| Compound | Space group | Functional | Electron polaron level below the CBM [eV] | E$_{ST}$ (electron) [eV] | Electron self-trapping energy at a metal or metalloid site [eV] |
|---|---|---|---|---|---|
| TiNaCsO$_3$ | Cmcm | r2SCAN meta-GGA | 1.53 | 0.56 | 0.56 |
| TiLaSbO$_6$ | P312 | r2SCAN meta-GGA | 1.24 | 0.33 | 0.33 |